First-principles data

* Zn8PdCa3 (C2/m, no. 12), Na-on-Ca substitution (16-fold site), sublattice concentration 1/9: r²SCAN a-axis length 9.287 angstrom, unit-cell parameter b 5.355 angstrom, cell parameter along the c axis 9.211 angstrom, average bond length at the dopant site (16 nearest neighbors) 3.215 angstrom, relative change in volume per atom -0.645 %
* cadmium germanium nitride (I-42d, no. 122), (110)-oriented surface, 8.6 Å thick layer: r²SCAN conduction band minimum below the vacuum level 4.5 eV
* Al3Cu4 (R-3, no. 148), neutral Cu antisite on the Al site, 28-atom simulation cell: GGA-PBEsol DOS within ~0.4 eV of EF 0.190 states/eV per atom
* BiInAu2Sn (P3m1, no. 156): PBEsol+D3(BJ) DOS within ~0.4 eV of EF 0.410 states/eV per atom
* Ca2MgHg3O6 (C2/m): HSE formation energy per atom -1.7 eV atom⁻¹
* PdIr2Cr (R-3m, no. 166), (11-20)-oriented surface, 5.4 Å thick layer: PET-OMat-S (machine-learned potential) E_surf 2.5 J m⁻²
* AuPd2Fe (P4/mmm, no. 123): HSE (remark: doubtful: it includes the strain energy of another functional's geometry) formation energy per atom -0.3 eV atom⁻¹
* InZnNiPd (F-43m, no. 216): GAM (remark: without LO-TO splitting) highest phonon wavenumber at q = 0 (without LO–TO splitting) 196 cm⁻¹